DFT results

r2SCAN with HSE06 band edges predicts that Si substituting for N (Si_N) in scandium carbodiimide [R-3c] (remark: further charges may be stable) has a (3+/+) defect level above the top of the valence band of 2.30 eV, a (3+/+) defect level below the bottom of the conduction band of 2.37 eV, a (+/0) defect level above the top of the valence band of 2.63 eV, a (+/0) defect level below the bottom of the conduction band of 2.04 eV, a (0/-) defect level above the top of the valence band of 2.92 eV and a (0/-) defect level below the bottom of the conduction band of 1.75 eV. r2SCAN+U gives RbMnF4·H2O(101) surface [C2/c] (outermost layer H (out of FH), subsurface Rb, F (out of FH) and O, from the bulk band edges) an ionization potential (IP) of 5.4 eV. r²SCAN gives a self-localized electron in Sr2BiV3O11 [P-1] an energy gain upon self-trapping of 0.73 eV, a level position below the CBM of 1.74 eV, a lattice deformation energy of 1.01 eV and a hopping barrier of 0.31 eV. r2SCAN with HSE06 band edges predicts that Ni substituting for Ta (Ni_Ta) in Ag2Ta4O11 [R-3c] (site 6b at 0 0 0) has a (+/0) defect level above the top of the valence band of 0.79 eV, a (+/0) defect level below the bottom of the conduction band of 3.34 eV, a (0/-) defect level above the top of the valence band of 0.93 eV, a (0/-) defect level below the bottom of the conduction band of 3.20 eV, a (-/2-) defect level above the top of the valence band of 1.44 eV and a (-/2-) defect level below the bottom of the conduction band of 2.69 eV. r2SCAN+rVV10 with HSE06 band edges gives Si on As's site in Ag3AsSe4 [Pmn21] (in the growth that favours it most) a formation energy (charge 0, Fermi level at VBM) of 0.66 eV and a formation energy (charge -1, Fermi level at VBM) of 0.75 eV. r²SCAN predicts that a randomly mixed alloy of CaxLa1−xNi2Ge2 (x = 0.25) [I4/mmm] has a formation energy per atom of -0.7 eV per atom. r²SCAN predicts that LaPdAuGe2(001) surface [P4/nmm] (outermost layer half a plane of Au, subsurface Ge) has a directionally averaged tensile surface stress of 0.0 N/m. r2SCAN+rVV10 predicts that Rb2GeS3(11-1) surface [C2/m] (outermost layer Rb, subsurface S) has a vertical relaxation of surface rubidium (negative towards the centre of the slab) of -0.23 Å.